Simulation summary

1. I/Cu(111) with 4.6 I atoms nm⁻² adsorbed on the originally clean surface, 0.66 nm² supercell: r²SCAN+rVV10 total number of ruptured back bonds in the cell 0.0
2. initially bare cubic TaN(100) with 1.3 N per nm² removed and 3 F put in place of each, 0.77 nm² supercell: r²SCAN+rVV10 (remark: r2SCAN+rVV10's magnetism here may be an artefact; the starting surface has a lower form) total number of ruptured back bonds in the cell 0.0